compound	method	remark	log10 of the high-pressure-limit rate constant in s⁻¹ at 200 °C	log10 of the high-pressure-limit rate constant in s⁻¹ at 300 °C	log10 of the high-pressure-limit rate constant in s⁻¹ at 400 °C
gas-phase reaction Ca(OiPr)2 → CaH(OiPr) + Me2CO	transition-state theory on r2SCAN-D4//ωB97M-V	not checked against measurements; the saddle lies below the separated products	-4.5	-0.3	2.6
gas-phase reaction SnMe3(iBu) → SnHMe3 + Me2C=CH2	transition-state theory on PBE0-D3(BJ)	not checked against measurements	-19.1	-13.5	-9.5
gas-phase reaction BCl2(NHMe) → BHCl2 + HN=CH2	transition-state theory on CCSD(T)//PBE0-D3(BJ)	not checked against measurements	-18.0	-12.6	-8.7
gas-phase reaction ZrCl3(NiPr2) → ZrHCl3 + iPrN=CMe2	transition-state theory on CCSD(T)//PBE0-D3(BJ)	not checked against measurements; the saddle lies below the separated products	-5.9	-2.5	-0.1
gas-phase reaction Nb(NEtMe)5 → NbH(NEtMe)4 + MeN=CHMe	transition-state theory on ωB97M(2)//PBE0-D3(BJ)	not checked against measurements	-2.5	0.2	2.2
gas-phase reaction SiH2I2 → SiI2 + H2	transition-state theory on PBE0-D3(BJ)	not checked against measurements	-14.2	-9.4	-5.9
gas-phase reaction Zn(tBu)2 → ZnH(tBu) + Me2C=CH2	transition-state theory on ωB97M(2)//PBE0-D3(BJ)	not checked against measurements	-7.5	-3.8	-1.1
gas-phase reaction Be(NEtMe)2 → BeH(NEtMe) + MeN=CHMe	transition-state theory on CCSD(T)//PBE0-D3(BJ)	not checked against measurements; the saddle lies below the separated products	-4.8	-1.6	0.6
gas-phase reaction Mg(OEt)2 → Mg(OH)(OEt) + C2H4	transition-state theory on ωB97M-V//PBE0-D3(BJ)	not checked against measurements	-15.3	-10.2	-6.6
gas-phase reaction TeH(iPr) → TeH2 + propene	transition-state theory on r2SCAN-D4//PBE0-D3(BJ)	not checked against measurements	-4.5	-1.2	1.2
gas-phase reaction S(OEt)2 → SH(OEt) + MeCHO	transition-state theory on r2SCAN-D4//PBE0-D3(BJ)	not checked against measurements	-7.2	-3.6	-1.1
gas-phase reaction Si(OMe)4 → SiH(OMe)3 + HCHO	transition-state theory on ωB97M(2)//PBE0-D3(BJ)	not checked against measurements	-23.1	-16.8	-12.2
gas-phase reaction ZrCl3(OEt) → ZrHCl3 + MeCHO	transition-state theory on PBE0-D3(BJ)	not checked against measurements; the saddle lies below the separated products	-11.9	-6.8	-3.7
gas-phase reaction SbH2(NEt2) → SbH3 + EtN=CHMe	transition-state theory on ωB97M(2)//PBE0-D3(BJ)	not checked against measurements	-16.4	-11.2	-7.5
the gas-phase reaction GaMe2(NEt2) → GaMe2(NHEt) + C2H4	transition-state theory on PBE0-D3(BJ)	not checked against measurements	-17.0	-11.6	-7.8
gas-phase reaction InH2(NEt2) → InH3 + EtN=CHMe	transition-state theory on r2SCAN-D4//PBE0-D3(BJ)	not checked against measurements	0.6	2.8	4.4